Simulation summary

With r²SCAN+rVV10, we obtain for the Ge_Sb defect in Ba2ScSbO6 (Fm-3m) (1 of 4 replaced) (remark: doubtful: it includes the strain energy of another functional's geometry) a substitution energy of 2.04 eV.
Calculations on a neutral F interstitial in PbReF6 (R-3) (32-atom cell) with BEEF-vdW yield a net spin moment of the cell of 11 μB and a largest spin moment on one atom of 2.302 μB.
With DFT-PBEsol, we obtain for the Cd_Pd defect (next to 8 Pd and 4 Ta) in TaPd6Bi (P4/mmm) (1 of 24 replaced) a substitution energy of 1.29 eV.
Calculations on Pb4SnSSe4 (R3m) with rev-vdW-DF2 (remark: doubtful: the gap is so narrow that the bands may be crossed or inverted) yield a computed smallest direct gap of 0.146 eV.
Calculations on RbVOBr4 (C2) with HISS yield a computed gap between filled and empty levels of 2.492 eV.
Calculations on ScCoPt2 (P4/mmm) with optB88-vdW yield a magnetic moment of 0.38 μB per atom.
Calculations on a (11-20)-oriented film of Rb3HCl2 (~9 Å thick ({110} of the parent cubic lattice), outermost Rb replaced by K) with HSEsol yield an ionization energy of 4.50 eV.
Calculations on BaCaAs2 (P-6m2) with DFT-r2SCAN yield a volume of 31.6 Å³ per atom.
Calculations on Sn substituting for Al in Nb2AlC MAX phase (P63/mmc) (1 in 8) with r²SCAN+SOC (remark: doubtful: it includes the strain energy of another functional's geometry) yield a substitution energy of 0.41 eV.
Calculations on a neutral Pt vacancy (site 1 of 5) in NbPt12Al3 (P4/mmm) (32-atom cell) with DFT-r2SCAN yield a mean outward shift of the defect site's first shell of neighbours of -0.043 Å and a largest shift of a host atom of 0.069 Å.
Calculations on a (110)-oriented film of Sr2Sn2Bi (~9 Å thick, indexed on the ordered crystal's axes, outermost Sn replaced by Cd) with DFT-PBEsol (remark: doubtful) yield a density of states within about 0.2 eV of the Fermi level of 0.603 states/eV per atom.
Calculations on a two-dimensional crystal of Cu2Bi2O2SSe (P4mm) (3 layers thick) with r²SCAN+D3(BJ) (remark: doubtful) yield a work function of 6.28 eV.
Calculations on the (110) surface plane of Sc2PdCu (P4/mmm) (t_film = 4.6 Å) with DFT-r2SCAN yield a work function of 3.40 eV.
With r²SCAN+D3(BJ)-ATM, we obtain for Li3Ta3O8N (P1) (far configuration) (remark: doubtful) a computed widest gap near the Fermi level of 2.202 eV.
Calculations on TiPd7 (I4/mmm) with DFT-PBEsol yield a density of states within about 0.2 eV of the Fermi level of 0.891 states/eV per atom, a shear modulus (Hill average) of 74.70 GPa, a Young's modulus (Hill average) of 199.7 GPa, an elastic constant C11 of 257.4 GPa, an elastic constant C12 of 180.8 GPa and an elastic constant C13 of 171.8 GPa.
Calculations on the (100) surface of SrRuAgP (P4/nmm) (7.9 Å film) with DFT-HSE06 yield a computed band gap of 0.00 eV.